First-principles data

RPBE gives substitutional potassium at the Σ7 (321)[-111] symmetric tilt grain boundary of fcc Au (one K atom per 0.32 nm² of GB area, tension normal to the GB at 0 K, lateral lattice parameters fixed, 44-site bicrystal, minimum width 5.1 Å, GB spacing 12 Å) (remark: not checked against measurements; the boundary with K gave way in part first, so it may depend much on the loading steps) a change in ideal tensile strength relative to the clean grain boundary of -35.9 %.